NbRu (P-6m2, hexagonal) was studied in r²SCAN, where its density of states within about 0.2 eV of the Fermi energy equals 1.140 states/eV per atom and its mean magnitude of the group velocity on the Fermi surface equals 4.207 10⁵ m/s. Within r²SCAN, ordered In₀.₂₅Sc₀.₇₅N (P-6m2, hexagonal) is found to have a calculated smallest direct gap of 1.675 eV.